First-principles data

* TiTa2Si2Ge4 (space group C2, monoclinic): r²SCAN average distance from Ge to its 10 nearest neighbors 2.748 Å, average distance from Si to its 10 nearest neighbors 2.740 Å
* TiNb2Si3Ge3 (space group C2, monoclinic): r²SCAN average distance from Ge to its 10 nearest neighbors 2.736 Å, average distance from Si to its 10 nearest neighbors 2.734 Å
* TiSiGe (space group Fdd2): r²SCAN average distance from Ge to its 10 nearest neighbors 2.727 Å
* Co4SiGe (space group Pmn21, orthorhombic): PBEsol average distance from Ge to its 10 nearest neighbors 2.416 Å
* Ti2TaSi4Ge2 (space group C2): r²SCAN average distance from Ge to its 10 nearest neighbors 2.709 Å, average distance from Si to its 10 nearest neighbors 2.700 Å